Computed values

| Formula | Case | Functional | Remark | Result |
|---|---|---|---|---|
| a-InGaZnO (In:Ga:Zn = 1:1:2) | O atom (bonded to 2 In and 2 Zn at 1.95 to 2.37 Å), defect-free, quenched sample 4 | HSE06 on r²SCAN geometries | such values missed their lab check; a learned potential made the glass; the sign means little, as η is near 1 | ¹⁷O quadrupolar coupling constant C_Q -2.00 MHz |
| bare Ru(0001) | band of the symmetric C-H stretch of CH3 bonded to N (4 modes per cell) at the reacting site after the step Hf(NMe2)4 → Hf(NMe2)3* + NMe2*, 1.0 nm² cell | DFT (PBEsol) | the product may have lower forms | mean length of the bonds involved in the stretch 1.117 Å |
| amorphous Al₂O₃ surface bearing 7.2 OH groups per nm² | reaction Hf(NO3)4 → Hf(NO3)3* + NO3*, 1.11 nm² cell | HSE06-D3(BJ)//r²SCAN+rVV10 | r2SCAN+rVV10 missed its lab check on barriers; a lower path may exist; includes a surface proton's move; one patch of a glass that a learned potential made; other bonds change too; the slab has a lower form | activation energy from the adsorbed state 1.79 eV |
| the gas-phase silylation MoOCl4 + SiHCl3 → MoO(SiCl3)Cl3 + HCl | - | transition-state theory with Eckart tunneling on ωB97M-V//ωB97X-D3(BJ) (ωB97X-V for some structures) | not checked against measurements | high-pressure-limit log₁₀(reaction efficiency per collision) at 100 °C -25.2; high-pressure-limit log₁₀(reaction efficiency per collision) at 200 °C -21.0; high-pressure-limit log₁₀(reaction efficiency per collision) at 300 °C -18.3; high-pressure-limit log₁₀(reaction efficiency per collision) at 400 °C -16.4 |